Compound; Symmetry; System; Functional; Remark; Result
bilayer-stepped 4H-SiC(0001), otherwise H-saturated; -; "reaction SiHCl3(g) → SiCl3* + H* (dissociative adsorption; SiCl3 goes to the Si atom and H to the C atom) at an atom of a step's edge and a top atom bonded to it (bare C and bare Si), 2.62 nm² slab cell"; r2SCAN+rVV10; -; "new Si-Si bond length in the product 2.41 Å; interatomic distance of the newly created H-C bond in the reaction product 1.10 Å"
amorphous InGaZnO4 of low density (5.24 g/cm³); -; "O atom (bonded to 3 In and 1 Ga; 3.53 Å from the defect) at interstitial H (charge +1; as a hydroxyl; nearest metals Ga at 2.5 Å, Zn at 2.7 Å, In at 2.9 Å, Ga at 3.0 Å and In at 3.0 Å)"; r²SCAN; "not checked against measurements; a learned potential made the glass; without the cell's charged background, about 0.2 eV higher per unit of positive charge; with the core hole its sign may differ"; "initial-state contribution to the O 1s binding energy shift from the average over O atoms in the defect-free film 0.74 eV; initial-state chemical shift of the O 1s XPS binding energy from the same atom's defect-free value 0.20 eV"
elementary step Ru(cyclo[C(CHCH3)CHCHCHCHCH])(ads) → Ru(ads) + cyclo[C(CHCH3)CHCHCHCHCH](ads) on the Ru(10-11) surface; -; -; RPBE//rev-vdW-DF2; this method puts whole depositions too far uphill; reaction energy with each species adsorbed separately -0.14 eV
single oxygen vacancy near the interface between (100)-oriented orthorhombic Hf0.5Zr0.5O2 and the amorphous SiO2 beneath it; -; 1.8 Å into the amorphous SiO2 from interface 1, total charge 0, reaction: Si-Si + a free H atom → Si• + H-Si, or a bridge of H; LC-ωPBE; "one path at one site in one model; an end point may not be fully relaxed; may include a change elsewhere in the stack; the path dips below its end; not checked against measurements"; energy of the final state relative to the neutral site alone and a free H atom -0.26 eV
bare Co(0001) substrate; -; ordered monolayer of the phosphonic acid C12H27O3P (R-PO(OH)2 → RPO3* + H2, R = dodecyl), Γ = 3.81 molecules nm⁻², 1/cell; BEEF-vdW on rev-vdW-DF2 geometries; "this kind of calculation missed its lab check; such changes were mostly too negative"; Φ_coated − Φ_uncoated -0.63 eV
HBr/InP(110) (4.1 molecules nm⁻² adsorbed on the clean surface); -; removal of one surface atom as InBr3(g), lateral cell area of 1.47 nm²; RPBE//r2SCAN+rVV10; "not checked against measurements; an upper bound"; ΔE_removal at the most favorable site found, with any ligands drawn from the surface 2.33 eV
bare (100) face of TiN; -; "reaction SiMe3(NEt2) → C7H18NSi* + H* (by C-H scission, on the surface's metal atoms; SiMe3(NEt2) = (diethylamino)trimethylsilane), lateral cell area 1.16 nm², under 10 Pa of gas"; transition-state theory on r2SCAN+rVV10; "this method missed its lab check on sticking probabilities; with estimated vibrations"; "Arrhenius activation energy referenced to the adsorbed state at 250 °C 1.64 eV; log10 A (s⁻¹), reaction from the adsorbed state, 250 °C 13.9; base-10 logarithm of the unimolecular rate constant from the adsorbed state in s⁻¹ at 250 °C -2.0; log10 of the backward rate constant (s⁻¹) at 250 °C 3.4; decadic logarithm of the reaction probability per incident molecule at 250 °C -12.5"
single Ag adatom on freestanding graphene with a trivacancy (V3); -; as adsorbed; r2SCAN+rVV10; -; "QB(Ag) 0.45 e; Hirshfeld magnetic moment of Ag 0.00 μ_B; N↑ − N↓ 0 μ_B; r_min(Ag–C) 2.12 Å"
dissociation of cyclo[CCH2CH2CHCHCH2CH2CH]* into cyclo[CCH2CH2CHCHCHCH2CH]* and H* on the Al-terminated (001) slab of θ-CuAl2; -; -; harmonic transition-state theory on optB88-vdW//rev-vdW-DF2; the same calculation in rev-vdW-DF2 missed its lab check on barriers; "log10 kf(200 °C) in s⁻¹ 2.0; log10 kf(300 °C) in s⁻¹ 3.8; log10 kf(400 °C) in s⁻¹ 5.2; base-10 logarithm of the per-site reverse rate constant in s⁻¹ at 300 °C and unit coverages 4.8"
HfZrO4; Pc; F on O's site next to W on Hf's site, an ordered alloy, in its lowest form at each charge; DD-r2SCAN; "the supercell may bias an open shell's anisotropy; not checked against measurements"; "rate of change of the formation energy with equibiaxial tensile strain in (001), charge +1, Fermi level at the top of the valence band 36 meV/%; formation energy change per unit tensile strain under [100] uniaxial stress, q = +1, EF at the valence band maximum -1 meV/%"
clean tungsten (110) surface; -; "reaction Hf(NEtMe)4 → C12H31HfN4* + H* (by C-H scission; Hf(NEtMe)4 = tetrakis(ethylmethylamido)hafnium) at a full inhibitor layer of acetylacetone (enol) (bound by Hacac → C5H7O2* + ½ H2; 2.7 per nm²), less one molecule per cell,, lateral cell area: 1.48 nm²"; r2SCAN+rVV10; an unconfirmed saddle; "length of the reacting C–H bond in the transition-state structure 1.54 Å; length of the reacting H–W bond in the transition-state structure 1.85 Å; length of the reacting C–W bond in the transition-state structure 2.34 Å"
monoclinic HfO2; P21/c; H on O's site, threefold O site, charge -1, H relaxed off the site, no free-carrier scattering, 1e20 defects/cm³; PBEsol (partly with r2SCAN force constants) + T-matrix and Boltzmann transport; "the same calculation in r2SCAN missed its lab check on dopants that give free carriers; the defect's scattering is probably a little low; the change in the bonds probably reaches beyond the atoms calculated; the host's anharmonic force constants fit less well than usual; rough, as an atom is too loosely held to be harmonic"; "average phonon-defect scattering rate at 1.5 THz 9.4 ns⁻¹; average phonon-defect scattering rate at 2 THz 54 ns⁻¹; average phonon-defect scattering rate at 3 THz 75 ns⁻¹; average phonon-defect scattering rate at 4 THz 70 ns⁻¹; average phonon-defect scattering rate at 6 THz 73 ns⁻¹; average phonon-defect scattering rate at 8 THz 84 ns⁻¹"
ionizing collision of an electron with a free PtOF2 molecule producing PtF2 + O⁺ + 2e; -; -; r2SCAN-D4//ωB97X-D3(BJ); not checked against measurements; thermodynamic energy threshold E_thr at 0 K 16.57 eV
isolated system of one neutral boron atom and one neutral technetium atom; -; state: lowest found, energy reference: free atoms; scalar-relativistic PBE0; not checked against measurements; "potential energy of interaction with the atoms 0.125 Å apart 9914.3 eV; potential energy of interaction with the atoms 0.15 Å apart 7165.1 eV; potential energy of interaction with the atoms 0.2 Å apart 4203.3 eV; potential energy of interaction with the atoms 0.25 Å apart 2720.0 eV; potential energy of interaction with the atoms 0.3 Å apart 1815.1 eV; potential energy of interaction with the atoms 0.35 Å apart 1238.8 eV"
gas-phase reaction SiMe3Cl + H2O → SiMe3(OH) + HCl; -; -; CCSD(T)//PBE0-D3(BJ); -; ΔrH(298 K) 8.5 kJ/mol
clean molybdenum (110) surface; -; "reaction MoO2Cl2 → MoOCl2* + O* at a full inhibitor layer of butanal (bound by butanal → C4H7O* + ½ H2; 5.9 per nm²), less one molecule per cell,, lateral cell area 1.54 nm², under 10 Pa of gas"; transition-state theory on rev-vdW-DF2//r2SCAN+rVV10; "not checked against measurements; a higher saddle may lie on the way; the adsorbed precursor is ionized, so this holds only at about one per cell; the inhibitors move aside, over an unknown barrier; with estimated vibrations"; "log10 of the net turnover frequency in s⁻¹ at 250 °C, neglecting competing reactions 4.2; log10 of the net turnover frequency in s⁻¹ at 400 °C, neglecting competing reactions 4.2; log10 of the net turnover frequency in s⁻¹ at 550 °C, neglecting competing reactions 2.2"